AgCuAl<sub>2</sub>S<sub>4</sub> in I-42m, #121, (102) surface by r2SCAN meta-GGA -> ionization energy 5.70 eV
Cs<sub>2</sub>NaPt<sub>3</sub>RhTe<sub>6</sub> in R-3m, #166, (0001) surface by r2SCAN+rVV10 -> ionization energy 2.80 eV
CsAgCdTe2 in Pnma, (001) surface by r2SCAN+rVV10 -> ionization energy 4.62 eV
Be<sub>2</sub>Si<sub>5</sub>N<sub>8</sub> in P2<sub>1</sub>/m, #11, (100) surface by r2SCAN meta-GGA -> ionization energy 5.97 eV
ordered Sn<sub>3</sub>As<sub>3.5</sub>P<sub>0.5</sub> in C2, #5, (100) surface by r2SCAN+rVV10 -> ionization energy 5.14 eV
LiSbO2 in P21/c, (100) surface by r2SCAN+rVV10 -> ionization energy 5.69 eV
Sr<sub>3</sub>LaCu<sub>2</sub>Al<sub>2</sub>O<sub>10</sub> in P2<sub>1</sub>, #4, (101) surface by r2SCAN meta-GGA -> ionization energy 4.13 eV
In<sub>2</sub>VTe<sub>4</sub> in P-3m1, #164, (0001) surface by r2SCAN+rVV10 -> ionization energy 4.50 eV
Sc6IrO12 in R-3, (0001) surface by r2SCAN meta-GGA -> ionization energy 6.33 eV
BPH<sub>6</sub> in Pmn2<sub>1</sub>, #31, (110) surface by r2SCAN+rVV10 -> ionization energy 7.45 eV
Ti<sub>3</sub>Fe<sub>4</sub>SiTe<sub>2</sub> in P3m1, #156, (11-20) surface, spin-restricted by r2SCAN+rVV10 -> ionization energy 4.09 eV
BeGeP2 in Pna21, (120) surface by r2SCAN meta-GGA -> ionization energy 5.33 eV
TlBi<sub>2</sub>SbTe<sub>2</sub>I<sub>6</sub> in C2, #5, (001) surface by r2SCAN+rVV10 -> ionization energy 5.67 eV
CaMgTe2 in R-3m, (10-14) surface by r2SCAN+rVV10 -> ionization energy 4.98 eV
MoTe<sub>2</sub> in P6<sub>3</sub>/mmc, #194, (0001) surface by r2SCAN+rVV10 -> ionization energy 5.05 eV; vs experiment: ionisation energy = 4.9 eV ((0001) face, photoemission)
NaNb<sub>3</sub>O<sub>5</sub>F<sub>6</sub> in P6<sub>3</sub>22, #182, (0001) surface by r2SCAN meta-GGA -> ionization energy 6.62 eV
Tl2SnSe2 in R-3m, (0001) surface by r2SCAN+rVV10 -> ionization energy 3.53 eV
CuAlTe2 in I-42d, (110) surface by r2SCAN meta-GGA -> ionization energy 5.16 eV
La<sub>2</sub>Lu(BO<sub>3</sub>)<sub>3</sub> in P2<sub>1</sub>/c, #14, (011) surface by r2SCAN meta-GGA -> ionization energy 5.77 eV
Zn2AuInTe4 in I-42m, (102) surface by r2SCAN+rVV10 -> ionization energy 5.26 eV
SiO(SO<sub>3</sub>) in P2<sub>1</sub>/c, #14, (010) surface by r2SCAN+rVV10 -> ionization energy 7.24 eV
NaCuB<sub>3</sub>Se in I4/mmm, #139, (001) surface by r2SCAN meta-GGA -> ionization energy 3.87 eV
Rb<sub>2</sub>Si<sub>4</sub>O<sub>9</sub> in P-1, #2, (001) surface by r2SCAN meta-GGA -> ionization energy 5.38 eV
KY<sub>2</sub>AgO<sub>4</sub> in P-3m1, #164, (01-12) surface by r2SCAN meta-GGA -> ionization energy 4.30 eV